a-InGaZnO4 at a low density of 5.53 g/cm³, In atom (neighbours O at 2.03, 2.09, 2.17, 2.18 and 2.21 Å; nearest metal In at 3.12 Å; 2.29 Å from the defect) at an O vacancy (charge +1; the missing O was bonded to 3 In; nearest metals In at 2.1 Å, In at 2.3 Å, In at 2.4 Å, Ga at 3.6 Å and Zn at 3.7 Å) by DFT (r2SCAN) (remark: not checked against measurements; a learned potential made the glass; this method's Ga and In couplings were 30 to 70% too small in two measured radicals; the isotropic part lacks core polarization; this form is never the stable one in HSE06) → ¹¹⁵In hyperfine tensor average (A_xx + A_yy + A_zz)/3 142 MHz, smallest-magnitude eigenvalue of the In-115 hyperfine matrix 139 MHz, middle eigenvalue of the In-115 hyperfine matrix (ordered by magnitude) 140 MHz, ¹¹⁵In A-tensor principal value (largest by absolute value) 148 MHz
α-cristobalite SiO2(101) surface with a single-silanol density of 4.9 nm⁻², reaction O-H* + WCl5 → O-WCl4* + HCl (first ligand exchange), 1.63 nm² cell by HSE06-D3(BJ)//r2SCAN+rVV10 with a ωB97M-V cluster correction (remark: not checked against measurements) → energy change on going from the separated reactants to the separated products -0.92 eV, reaction energy from separated reactants to adsorbed products, before desorption -1.31 eV, desorption energy of the volatile product 0.39 eV